First-principles data

Formula, Space group, Case, Functional, Result
Ba3Ir2O9, R-3m, transition: Néel, "r2SCAN linear response, mean field", mean-field Néel temperature T_N from linear-response theory 357 K
cubic perovskite potassium vanadium trifluoride, -, transition: Néel, r2SCAN linear response, mean-field Néel temperature T_N from linear-response theory 189 K; energy width of the spin-wave dispersion from a linear-response (LR) calculation 33 meV; magnon velocity from linear response 12.0 km s⁻¹
PbBiCuFe2S6, Cm, -, "r2SCAN linear response, mean field", mean-field Néel temperature T_N from linear-response theory 1214 K
Ca3Co2O5Br2, I4/mmm, -, "r2SCAN linear response, mean field", mean-field Néel temperature T_N from linear-response theory 1282 K